At the r2SCAN+rVV10 level, the tetragonal CuGaSe₂(101)/cubic InAs(110) interface shows a work of separation W_sep of 0.68 J/m², a shortest interfacial contact distance of 2.29 angstrom and an interface dipole (ID) of 0.21 eV.

At the r2SCAN+rVV10 level, the cubic La(100)/TaN(10-10) (P-6m2) interface shows a work of separation W_sep of 2.44 J/m², a shortest interfacial contact distance of 2.42 angstrom and a work function difference (La minus TaN) of -2.56 eV.

According to r2SCAN+rVV10, the CsCl-type NdHg(110)/hexagonal ZnO(11-20) interface (remark: this method failed a lab check: work of separation) has a work of separation W_sep of 1.93 J/m².

At the r2SCAN+rVV10 level, the tetragonal CuAl₂(110)/trigonal SrMg₂Bi₂(0001) interface (remark: this method failed a lab check: work of separation) shows a work of separation W_sep of 1.43 J/m².

At the r2SCAN+rVV10 level, the Ni(111)/Li₂SiO₃(100) interface (remark: this method failed a lab check: a work of adhesion's change between two substrates) shows a work of separation W_sep of 0.63 J/m², a work of adhesion Wad (at most 2γ_metal) of 0.63 J/m² and an equilibrium wetting angle θeq of 138 deg.

According to r2SCAN+rVV10, the orthorhombic SrCaSi(100)/SiO₂(101) (I-42d) interface has a work of separation W_sep of 1.28 J/m², a shortest interfacial contact distance of 2.23 angstrom and an interface dipole (ID) of -2.13 eV.

According to r2SCAN+rVV10, P63/mmc Ti2AlN(0001) on R-3m AgScO2(0001) (remark: this method failed a lab check: work of separation) has a work of separation W_sep of 2.45 J/m².

According to r2SCAN+rVV10, the hexagonal MgTe(10-10)/orthorhombic LaOS(110) interface has a work of separation W_sep of 0.71 J/m², a shortest interfacial contact distance of 2.48 angstrom and an interface dipole (ID) of 2.13 eV.

At the r2SCAN+rVV10 level, Rh(001) on Ca-ended CaZrO3(010) (orthorhombic perovskite structure) (remark: this method failed a lab check: a work of adhesion's change between two substrates) shows a work of separation W_sep of 1.38 J/m², a work of adhesion Wad (at most 2γ_metal) of 1.38 J/m² and an equilibrium wetting angle θeq of 124 deg.

According to r2SCAN+rVV10, P3m1 CuScS2(11-20) on Pmn21 Cu2MgSiS4(110) has a work of separation W_sep of 0.52 J/m², a shortest interfacial contact distance of 2.29 angstrom and an interface dipole (ID) of -0.30 eV.

According to r2SCAN+rVV10, P6/mmm LaGa2(0001) on Pna21 MgSiN2(010) (remark: this method failed a lab check: work of separation) has a work of separation W_sep of 2.00 J/m².

According to r2SCAN+rVV10, the tetragonal Si₃Ge(112) [diamond structure (110)]/rhombohedral MoS₂(0001) interface has a work of separation W_sep of 0.27 J/m², a shortest interfacial contact distance of 2.49 angstrom and an interface dipole (ID) of -0.23 eV.

At the r2SCAN+rVV10 level, the monoclinic Y₂Si₂O₇(110)/InSe(0001) (P6₃/mmc) interface shows a work of separation W_sep of 0.37 J/m², a shortest interfacial contact distance of 2.98 angstrom and an interface dipole (ID) of 0.23 eV.

At the r2SCAN+rVV10 level, the cubic HoTl(110)/half-Heusler ZrCoBi(110) interface (remark: this method failed a lab check: work of separation) shows a work of separation W_sep of 2.13 J/m².

At the r2SCAN+rVV10 level, the Re(0001)/ZnF₂(110) interface (remark: this method failed a lab check: a work of adhesion's change between two substrates) shows a work of separation W_sep of 0.88 J/m², a work of adhesion Wad (at most 2γ_metal) of 0.88 J/m² and an equilibrium wetting angle θeq of 137 deg.

At the r2SCAN+rVV10 level, the chalcopyrite CuAlTe₂(110)/tetragonal InGaAs₂(100) [zincblende (110)] interface shows an ideal work of separation of 1.24 J/m², a shortest interfacial contact distance of 2.33 angstrom and an interfacial dipole step Δ_dip of -0.05 eV.

According to r2SCAN+rVV10, the Ni(111)/polar orthorhombic hafnia-type HfO₂(210) interface (remark: this method failed a lab check: a work of adhesion's change between two substrates) has a work of separation W_sep of 1.52 J/m², a work of adhesion Wad (at most 2γ_metal) of 1.52 J/m² and an equilibrium wetting angle θeq of 113 deg.

According to r2SCAN+rVV10, the orthorhombic PdF₄(110)/wurtz-stannite AgCd₂GaS₄(110) interface has a work of separation W_sep of 1.56 J/m², a shortest interfacial contact distance of 1.65 angstrom and an interface dipole (ID) of 3.44 eV.

At the r2SCAN+rVV10 level, Cmcm HfSi2(001) on P4/mmm NbRu(101) shows a work of separation W_sep of 3.99 J/m², a shortest interfacial contact distance of 2.36 angstrom and a work function difference (HfSi₂ minus NbRu) of 0.00 eV.

At the r2SCAN+rVV10 level, the cubic InAs(111)A/tetragonal BaSe₃(100) interface shows a work of separation W_sep of 0.95 J/m², a shortest interfacial contact distance of 2.41 angstrom and an interface dipole (ID) of 0.20 eV.

At the r2SCAN+rVV10 level, the TiN(001)/Ta₂O₅(110) interface (remark: this method failed a lab check: a work of adhesion's change between two substrates) shows a work of separation W_sep of 1.28 J/m², a work of adhesion Wad (at most 2γ_metal) of 1.28 J/m² and an equilibrium wetting angle θeq of 106 deg.

According to r2SCAN+rVV10, I-42d ZnSiAs2(110) on I-42d AgGaS2(110), fit 2 has an ideal work of separation of 0.79 J/m², a shortest interfacial contact distance of 2.12 angstrom and an interfacial dipole step Δ_dip of -0.24 eV.

According to r2SCAN+rVV10, the cubic TiC(100)/cubic BN(110) interface (remark: this method failed a lab check: work of separation) has a work of separation W_sep of 0.45 J/m².

According to r2SCAN+rVV10, the hexagonal TaSi₂(0001)/cubic SrMg(110) interface has a work of separation W_sep of 2.03 J/m², a shortest interfacial contact distance of 2.64 angstrom and a work function difference (TaSi₂ minus SrMg) of 1.39 eV.